Simulation summary

IrSbS (P21/c) by DFT-r2SCAN => slope of Eg versus pressure 19.5 meV/GPa, calculated band gap volume deformation potential -2.87 eV, calculated aV (lowest direct gap) -2.70 eV, bulk modulus under hydrostatic loading 147 GPa
KRa2IO6 (Fm-3m) by DFT-r2SCAN => ΔE(VB1–VB2) 0.00 eV
CsPuP2S7 (P21/c) by r2SCAN+rVV10 => formation energy per atom -1.03 eV per atom
Ca2Mg3Au9 (C222) by DFT-r2SCAN => worst-axis ρ0λ 21.4 ×10⁻¹⁶ Ω m²